[DFT-r2SCAN] amorphous InGaZnO₄, O atom (bonded to 2 In, 1 Ga and 1 Zn; 3.69 Å from the defect) at an O vacancy (charge 0; the missing O was bonded to 1 In and 3 Ga; nearest metals Ga at 1.8 Å, Ga at 2.3 Å, Ga at 2.3 Å, In at 2.4 Å and Ga at 3.6 Å) (remark: not checked against measurements; a learned potential made the glass; it may ionize in a larger cell; with the core hole its sign may differ): initial-state ΔBE(O 1s) vs. the O mean in the defect-free film = -0.07 eV, ΔEB(O 1s, initial state) with respect to the same site in the defect-free cell = 0.29 eV